## gallium nitride, Cd_Ga-Cd_Ga complex, charge +1, spin 3/2, about C1 symmetry, nucleus: Cd with 4 N at 2.11 to 2.19 Å, part of the defect, 2.14 Å from the atom with the most spin
PBEsol on HSE06 geometries results
remark: the isotropic part lacks core polarization
isotropic ¹¹¹Cd hyperfine coupling a: 95.8 MHz
axial ¹¹¹Cd hyperfine coupling b (A∥ = a + 2b): 2.47 MHz